Computed values

| compound | system | method | Rh-H bond length in the first product (bond formed by the reaction) [Å] | Rh–H Mayer bond order in the first product (new bond) | q_Hirshfeld(Rh) in product 1 [e] | length of the newly formed Si–O bond in the second product [Å] | Mayer bond order (MBO) of the newly formed Si–O bond in the second product | Hirshfeld charge on Si in the second product [e] |
|---|---|---|---|---|---|---|---|---|
| gas-phase ligand exchange Rh(hfac)(CO)2 + SiH2Cl2 → RhH(CO)2 + SiHCl2OC(CF3)(CHC(CF3)(O)) | hfac: hexafluoroacetylacetonate | ωB97X-D3(BJ) | 1.52 | 0.92 | 0.08 | 1.66 | 1.12 | 0.41 |